Simulation summary

Crystal & Symmetry & System & Method & Remark & Result \\
\hline
monoclinic NaLu$_{2}$RuO$_{6}$ & P2$_{1}$/c & - & a study of an altermagnet's splitting in HSE06 (with r²SCAN's k-mesh correction) & from a coarse k-mesh & HSE06 mean altermagnetic band splitting 0.035 eV \\
tetragonal thallium indium diselenide & I4/mcm & - & HSE06+D3 & - & enthalpy of formation -0.6 eV atom⁻¹ \\
K2AgFeCl6 & P21/c & - & r²SCAN+U+rVV10 & - & volume per atom 24 Å³/atom \\
tetragonal Sr$_{2}$RuO$_{3}$Cl & P4/nmm & double counting: following, kelvin: 600 & PBEsol+DMFT at 600 K & - & magnetic-ion share of the DOS at whichever edge of that gap has the smaller share 0.0 % \\
tetragonal Ni$_{2}$Pd$_{4}$CuZn & I4/mmm & double counting: following, kelvin: 600 & PBEsol+DMFT at 600 K & - & magnetic-ion contribution to the states at the poorer edge of the DMFT gap (0 if there is no gap or a wide band sets it) 0.0 % \\
trigonal ThGeI$_{6}$ & P$\bar{3}$1c & - & r²SCAN+rVV10 & - & mass density 5.43 g/cm³; formation energy with respect to competing phases 57 meV/atom; E$_{coh}$ 3.32 eV atom⁻¹ \\
cubic ThPb & P2$_{1}$3 & - & DFT-r2SCAN & - & enthalpy of formation -0.3 eV atom⁻¹ \\
orthorhombic CuFeO$_{2}$F & Pnma & - & DFT-r2SCAN & - & calculated energy gap 0.1 eV \\
Cu2ZnTiS4 & I-4 & - & DFT-r2SCAN & - & enthalpy of formation -0.8 eV atom⁻¹ \\
MAX-phase Ti$_{3}$AuC$_{2}$ & - & - & DFT-r2SCAN & - & magnetic moment per atom 0.0 μB per atom \\
monoclinic La$_{2}$Ni$_{2}$I & C2/m & - & DFT-r2SCAN & - & volume per atom 26 Å³/atom \\
TlPbF3 & Pna21 & - & r²SCAN+rVV10 & - & volume per atom 19 Å³/atom \\